DFT results

ordered Hf0.5Zr0.5O2 in Pc, No. 7, Al at the Hf position complexed with Sc at the Hf position, polar orthorhombic phase, Hf and Zr in alternate (001) planes, charge -1, spin 1/2, about C1 symmetry, nucleus: Sc with 7 O at 2.04 to 2.58 Å, part of the defect, 2.58 Å from the atom with the most spin
functional: DFT-HSE06
remark: transition-metal guests' couplings missed their lab check; this charge is never the stable one
Fermi contact hyperfine coupling of ⁴⁵Sc: -4.74 MHz
(A∥ − a_iso)/2 for the ⁴⁵Sc nucleus: 1.17 MHz

wurtzite aluminium nitride in P6_3mc, No. 186, Sc at the Al position complexed with Y at the Al position, charge -1, spin 1/2, about C1 symmetry, nucleus: Sc with 4 N at 2.04 to 2.11 Å, part of the defect and with the most spin
functional: r²SCAN on HSE06 geometries
remark: transition-metal guests' couplings missed their lab check; the orbital term is left out, and may be large
Fermi contact hyperfine coupling of ⁴⁵Sc: 84.4 MHz
(A∥ − a_iso)/2 for the ⁴⁵Sc nucleus: 33.4 MHz